Crystal; Space group; Case; Theory; Remark; Result
Y4N2Te2S; C2/m; -; r2SCAN; -; "root-mean-square displacement of Y along one axis at 0 K 0.038 Å; root-mean-square displacement of N along one axis at 0 K 0.056 Å; root-mean-square displacement of Te along one axis at 0 K 0.039 Å; root-mean-square displacement of S along one axis at 0 K 0.050 Å"
tungsten dinitride (WN2); Fd-3m; CB electrons; r2SCAN + spin-orbit coupling; The undoped crystal's own electrons and holes change the coefficient by 10 μV/K or more up to 10¹⁸ per cm³ at 900 K, and the second set's often at heavier doping and lower temperature too. Those values hang on the gap, and on giving electrons and holes the same relaxation time. r2SCAN usually makes a gap too narrow. HSE06 gives these bands a gap of 1.36 eV; "Seebeck coefficient at 600 K and a carrier concentration of 1e+18 cm⁻³ -456 μV/K; Seebeck coefficient at 600 K and a carrier concentration of 1e+19 cm⁻³ -263 μV/K; Seebeck coefficient at 600 K and a carrier concentration of 1e+20 cm⁻³ -105 μV/K"
Ba5SeS4; Immm; electrons; HSE06 + spin-orbit coupling; -; "Seebeck coefficient at room temperature and a carrier concentration of 1e+18 cm⁻³ -498 μV/K; Seebeck coefficient at room temperature and a carrier concentration of 1e+19 cm⁻³ -302 μV/K; Seebeck coefficient at room temperature and a carrier concentration of 1e+20 cm⁻³ -125 μV/K; Seebeck coefficient at room temperature and a carrier concentration of 1e+21 cm⁻³ -33 μV/K"
CaCoF5; C2/c; -; r2SCAN+U; -; E_form -3.06 eV/atom